{"formula": "SiH2Cl2 adsorbed on amorphous Si3N4 with 4.3 NH2 and 4.3 NH per nm²", "case": "coverage 0.86 per nm², intact", "xc": "RPBE-D3//r2SCAN+rVV10", "remark": "not checked against measurements; one small patch, and a learned potential made the glass; the surface is metastable, as it has a lower form", "binding energy to the surface (negative if bound) [eV]": -0.88}
{"formula": "T-phase (P42/nmc) Hf0.5Zr0.5O2 (110) film with 6 layers of metal ions and vacuum on both sides", "case": "orientation given in the axes of a 3.6 × 3.6 × 5.2 Å cell, Hf planes alternating with Zr planes, 1 NH3 per surface, in-plane cell area 26 Å²", "xc": "r2SCAN+rVV10", "remark": "not checked against measurements; it may have no barrier to the lower form; only metastable", "mean QTAIM charge of the cations in cation plane 1 from the surface (top and bottom averaged) [e]": 2.62, "mean QTAIM charge of the cations in cation plane 2 from the surface (top and bottom averaged) [e]": 2.67, "mean QTAIM charge of the cations in cation plane 3 from the surface (top and bottom averaged) [e]": 2.67}
{"formula": "amorphous InGaZnO4 (cooled at 3 K/ps)", "case": "O atom (bonded to 2 In, 1 Ga and 1 Zn; to 1 In, 1 Ga and 1 Zn without the defect; 2.89 Å from the defect) at an O vacancy holding two H (charge 0; as two H on metals; the missing O was bonded to 1 In, 1 Ga and 1 Zn; nearest metals Zn at 2.1 Å, In at 2.1 Å, Zn at 2.7 Å, Ga at 3.0 Å and Ga at 3.1 Å)", "xc": "r2SCAN", "remark": "not checked against measurements; a learned potential made the glass; with the core hole its sign may differ", "initial-state O 1s core-level binding energy shift relative to the O average in the defect-free film [eV]": 0.46, "initial-state O 1s core-level binding energy shift relative to the same atom in the defect-free structure [eV]": 0.42}
{"formula": "m-hafnia", "case": "phosphorus replacing oxygen (PO), 3-fold O site, q = +5, relaxed to an off-site P_i–V_O-like geometry, no phonon–carrier scattering, defect density 1e20 cm⁻³", "xc": "PBEsol (partly with r2SCAN force constants) + T-matrix and Boltzmann transport", "remark": "the same calculation in r2SCAN missed its lab check on dopants that give free carriers; the defect's scattering is probably a little low; the host's anharmonic force constants fit less well than usual", "average phonon-defect scattering rate at 1.5 THz [ns⁻¹]": 19, "average phonon-defect scattering rate at 2 THz [ns⁻¹]": 67, "average phonon-defect scattering rate at 3 THz [ns⁻¹]": 140, "average phonon-defect scattering rate at 4 THz [ns⁻¹]": 150, "average phonon-defect scattering rate at 6 THz [ns⁻¹]": 190, "average phonon-defect scattering rate at 8 THz [ns⁻¹]": 200}
{"formula": "a 4-layer stack of InSe in AbbA CaaC AccA CbbC stacking", "case": "sites lettered from the bottom, anions in capitals", "xc": "rev-vdW-DF2", "remark": "not checked against measurements", "VBM energy with the top-side vacuum level set to zero [eV]": -5.646, "E_CBM w.r.t. the vacuum above the top surface [eV]": -5.029}
{"formula": "AlH2(hfac) adsorbed on Al-terminated θ-CuAl2(001)", "case": "hfac: hexafluoroacetylacetonate", "xc": "RPBE//rev-vdW-DF2", "remark": "the same calculation in rev-vdW-DF2 missed its lab check", "ΔE_ads (negative for stable adsorption) [eV]": -1.09, "formation energy w.r.t. Al(s) + H2O(g) + CH4(g) + HF(g) + H2(g) [eV]": 9.41}
{"formula": "reaction of MoF6 with HCOOH to form Mo(HCOO)F5 and HF in the gas phase", "xc": "ωB97M-V//ωB97X-D3(BJ) (ωB97X-V for some structures)", "Eckart transmission coefficient for the highest-energy transition state at 100 °C": 1, "Eckart transmission coefficient for the highest-energy transition state at 200 °C": 1, "Eckart transmission coefficient for the highest-energy transition state at 300 °C": 1, "Eckart transmission coefficient for the highest-energy transition state at 400 °C": 1}
{"formula": "cubic boron arsenide", "sg": "F-43m", "case": "iron replacing boron (FeB), neutral charge state, 1 unpaired electron, defect concentration 1 × 10²⁰ cm⁻³", "xc": "PBEsol (partly with r2SCAN force constants) + T-matrix and Boltzmann transport", "remark": "the same calculation in r2SCAN missed its lab check; leaves out scattering by the defect's spin or reorientation; rough, as its spin state depends on the k-points", "⟨τph-def⁻¹⟩ at 1.5 THz (mass difference only) [ns⁻¹]": 0.10, "⟨τph-def⁻¹⟩ at 2 THz (mass difference only) [ns⁻¹]": 0.36, "⟨τph-def⁻¹⟩ at 3 THz (mass difference only) [ns⁻¹]": 3.0, "⟨τph-def⁻¹⟩ at 4 THz (mass difference only) [ns⁻¹]": 21, "⟨τph-def⁻¹⟩ at 6 THz (mass difference only) [ns⁻¹]": 13, "⟨τph-def⁻¹⟩ at 8 THz (mass difference only) [ns⁻¹]": 5.5}